Formula; Symmetry; System; Method; Remark; Isotropic hf interaction constant a of ⁶⁹Ga [MHz]; b(⁶⁹Ga) (axial hf term, A∥ = a + 2b) [MHz]
beta-gallium oxide; C2/m; Zr–O complex (Zr_Ga–O_i), charge 0, spin 1/2, on the Ga site with 6 O at a mean 2.00 Å, about C1 symmetry, nucleus: Ga with 5 O at 1.86 to 2.00 Å, 2.0 Å from the atom with the most spin; DD-PBE0 on HSE06 geometries; "this charge is never the stable one; the isotropic part lacks core polarization"; -93.4; -2.38
zinc-blende gallium phosphide; -; vacancy–H complex (V_Ga–H_i), charge 0, spin 1, about C3v symmetry, nucleus: Ga with 4 P at 2.36 to 2.38 Å, 2.36 Å from the atom with the most spin, mean of 6 alike; HSE06; "rough, as it's sensitive to the k-mesh; the isotropic part lacks core polarization"; -13.9; 3.14
hexagonal gallium nitride; -; In–vacancy complex (In_Ga–V_Ga), charge -2, spin 1/2, about Cs symmetry, nucleus: Ga with 4 N at 1.93 to 1.96 Å, 3.02 Å from the atom with the most spin; DD-PBE0 on HSE06 geometries; the isotropic part lacks core polarization; -7.61; 0.25
zinc-blende GaAs; F-43m; Pd on Ga's site, charge -1, spin 1, about C3v symmetry, nucleus: Ga with 4 As at 2.45 to 2.47 Å, 3.95 Å from the atom with the most spin, mean of 6 alike; DD-PBE0 on HSE06 geometries; "the ground state is unsure; sensitive to the k-mesh; the isotropic part lacks core polarization"; 24.5; 2.81
IGZO; P2/m; W–Zn complex (W_In–Zn_Ga), Ga and Zn ordered in rows, charge +1, spin 1/2, on the In site with 6 O at a mean 2.19 Å, about C1 symmetry, nucleus: Ga with 5 O at 1.86 to 2.12 Å, 3.64 Å from the atom with the most spin; DD-PBE0 on HSE06 geometries; the isotropic part lacks core polarization; 32.0; 1.41
α-alumina; -; Ga–Cu complex (Ga_Al–Cu_i), charge 0, spin 1/2, about C3 symmetry, nucleus: Ga with 3 O at 1.91 to 1.92 Å and 1 Cu at 2.10 Å, part of the defect and with the most spin; r2SCAN on HSE06 geometries; "this charge is never the stable one; the isotropic part lacks core polarization; in a test radical the isotropic part was over 25% off the all-electron value"; 5644; 49.5